Simulation summary

## a-InGaZnO4 surface at a coverage of 6.9 OH/nm², band of the O-H stretch of weakly hydrogen-bonded OH bonded to Ga (one mode per cell) at the reacting site before the step O-H* + O-ZnEt* → (O)2Zn* + C2H6 (earlier: ZnEt2 binds at O-H and loses Et as C2H6), simulation cell of 1.2 nm²
DFT-PBEsol results
remark: such values missed their lab check in r2SCAN+rVV10; one small patch, and a learned potential made the glass
harmonic normal-mode frequency: 3466 cm^-1

## (NH2 + H)/AlN(10-10) at full coverage (one NH2 atop each surface Al, one H atop each surface N), band of the Al-N stretch of NH2 bonded to Al (2 modes per cell) at the reacting site before the step N-H* + SiMe3(NMe2) → N-SiMe3* + HNMe2, simulation cell of 0.9 nm²
rev-vdW-DF2 results
harmonic freq. (intensity-weighted avg.): 707 cm^-1